Calculated properties

compound	system	theory	remark	result
bare Cu(111)	reaction [C8H20NSi]* + Ru(EtCp)2 → EtCp* + [C8H20NSi]Ru(EtCp)* (Ru(EtCp)2 = bis(ethylcyclopentadienyl)ruthenium) at a full inhibitor layer of butyl(dimethylamino)dimethylsilane (bound by SiMe2(nBu)(NMe2) → SiC8H20N* + ½ H2; 1.3 per nm²), less one molecule per cell,, 1.48 nm² cell, gas at 10 Pa	transition-state theory on optB88-vdW//r2SCAN+rVV10	not checked against measurements; from a constrained structure, not a true saddle; the final products' energy is unknown; with estimated vibrations	log10 of the net rate per site in s⁻¹ at 150 °C, for this reaction in the absence of competing ones -39.7; log10 of the net rate per site in s⁻¹ at 250 °C, for this reaction in the absence of competing ones -32.2; log10 of the net rate per site in s⁻¹ at 350 °C, for this reaction in the absence of competing ones -27.1
amorphous HfO2 with 6.7 OH per nm²	reaction C11H19O2* + H2O → Hthd + OH* at a full inhibitor layer of 2,2,6,6-tetramethyl-3,5-heptanedione (enol) (bound by Hthd + OH* → C11H19O2* + H2O; 1.7 per nm²), 1.19 nm² cell, gas at 10 Pa	transition-state theory on HSE06-D3(BJ)//r2SCAN+rVV10	r2SCAN+rVV10 missed its lab check on layers' densities and losses; crowded by its periodic images; one patch of a glass that a learned potential made	log10 of the net rate per site in s⁻¹ at 150 °C, for this reaction in the absence of competing ones -11.0; log10 of the net rate per site in s⁻¹ at 250 °C, for this reaction in the absence of competing ones -8.7; log10 of the net rate per site in s⁻¹ at 350 °C, for this reaction in the absence of competing ones -7.2; log10 of the net rate per site in s⁻¹ at 450 °C, for this reaction in the absence of competing ones -6.0
amorphous SiO2 surface bearing 4.1 OH groups per nm²	reaction O-[C3H9Si]* + Si(NCO)4 → O-Si(NCO)3* + [C3H9Si]NCO at a full inhibitor layer of (dimethylamino)trimethylsilane (bound by SiMe3(NMe2) + H* → SiC3H9* + C2H7N; 2.8 per nm²), 1.45 nm² supercell, gas pressure 10 Pa	transition-state theory on optB88-vdW//r2SCAN+rVV10	not checked against measurements; an unconfirmed saddle; one patch of a glass that a learned potential made; the separated products may be too high; the slab has a lower form; with estimated vibrations	log10 of the net rate per site in s⁻¹ at 150 °C, for this reaction in the absence of competing ones -22.1; log10 of the net rate per site in s⁻¹ at 250 °C, for this reaction in the absence of competing ones -18.6; log10 of the net rate per site in s⁻¹ at 350 °C, for this reaction in the absence of competing ones -16.2
bare TiN(100)	reaction [C5H7N2]* + Mo(CO)6 → [C5H7N2]Mo(CO)5* + CO at a full inhibitor layer of 1,3-dimethylimidazol-2-ylidene (bound by IMe → C5H7N2* + ½ H2; 3.4 per nm²), 1.78 nm² cell, gas at 10 Pa	transition-state theory on optB88-vdW//r2SCAN+rVV10	not checked against measurements; from a constrained structure, not a true saddle; its electronic state is in doubt; the adsorbed precursor is ionized, so this holds only at about one per cell; the final products' energy is unknown; with estimated vibrations	log10 of the net rate per site in s⁻¹ at 150 °C, for this reaction in the absence of competing ones -31.8; log10 of the net rate per site in s⁻¹ at 250 °C, for this reaction in the absence of competing ones -26.1; log10 of the net rate per site in s⁻¹ at 350 °C, for this reaction in the absence of competing ones -22.2
bare (0001) face of ruthenium	reaction [C4H9S]* + Ru(acac)3 → acac* + [C4H9S]Ru(acac)2 (Ru(acac)3 = tris(acetylacetonato)ruthenium) at a full inhibitor layer of butanethiol (bound by BuSH → C4H9S* + ½ H2; 5.7 per nm²), 1.57 nm² supercell, gas pressure 10 Pa	transition-state theory on rev-vdW-DF2//r2SCAN+rVV10	not checked against measurements; a surface atom is drawn up, over an unknown barrier; an inhibitor lifts off the surface, over an unknown barrier; from a constrained structure, not a true saddle; includes a rearrangement of the surface; its electronic state is in doubt; the final products' energy is unknown; the top may be a constrained point on the way into the layer; with estimated vibrations	log10 of the net rate per site in s⁻¹ at 150 °C, for this reaction in the absence of competing ones -86.8; log10 of the net rate per site in s⁻¹ at 250 °C, for this reaction in the absence of competing ones -71.6; log10 of the net rate per site in s⁻¹ at 350 °C, for this reaction in the absence of competing ones -61.2
bare (110) face of tungsten	reaction Hf(OiPr)4 → C12H27HfO4* + H* (by C-H scission; Hf(OiPr)4 = tetraisopropoxohafnium) at a full inhibitor layer of butanethiol (bound by BuSH → C4H9S* + ½ H2; 6.1 per nm²), less one molecule per cell,, 1.48 nm² supercell, gas pressure 10 Pa	transition-state theory on rev-vdW-DF2//r2SCAN+rVV10	not checked against measurements; assumes that the H is carried off; the reference layer relaxed to a lower form; with estimated vibrations	log10 of the net rate per site in s⁻¹ at 150 °C, for this reaction in the absence of competing ones -16.7; log10 of the net rate per site in s⁻¹ at 250 °C, for this reaction in the absence of competing ones -14.7; log10 of the net rate per site in s⁻¹ at 350 °C, for this reaction in the absence of competing ones -13.4